DFT results

[HSE06 hybrid DFT] Ti2PtSi2 (titanium platinum silicide) [P4/mbm]: calculated band gap = 0.00 eV
[HSE06 hybrid DFT] RuSeS [P213]: calculated band gap = 1.44 eV
[HSE06 hybrid DFT] Na2NiZr(P2O7)2 [P1]: calculated band gap = 5.60 eV
[r2SCAN meta-GGA] Ca3PaPu2N6 (calcium protactinium plutonium nitride) [C2/m]: calculated band gap = 0.00 eV